low-density amorphous InGaZnO4 (5.53 g/cm³) with an O vacancy, N = 168 atoms, sample 1
functional: HSE06 (relaxed in HSE06) + transition-state theory with r²SCAN prefactors
remark: a learned potential made the glass; not checked against measurements
activation energy of the defect diffusion coefficient, charge +2, 100–400 °C: 1.45 eV
log10 of the diffusion prefactor in cm²/s (charge +2, 100 to 400 °C): -1.7